[DFT (PBE)] ordered ZnSe0.5Te0.5 (P3m1): harmonic average of the effective mass of holes over crystal directions = 0.198 m0, shear modulus (VRH average) = 19.11 GPa, VRH-averaged elastic modulus E = 50.29 GPa, elastic tensor component C11 = 74.00 GPa, elastic tensor component C12 = 36.67 GPa
[revPBE] zinc silicon nitride (ZnSiN2) (R3m): harmonic average of the effective mass of holes over crystal directions = 0.485 m0